DFT results

crystal & space group & system & theory & remark & result \\
\hline
C12H8AgN5O3 & C2 & - & MACE-MPA-0 (machine-learned potential) & doubtful: it includes the strain energy of another functional's geometry & ΔHf -0.1 eV per atom \\
Mg2Hg2ZnTe5 (magnesium mercury zinc telluride) & I-4m2 & ε_biax = +1% in the (001) plane & OFR2 & - & cell volume per atom 33 A^3/atom \\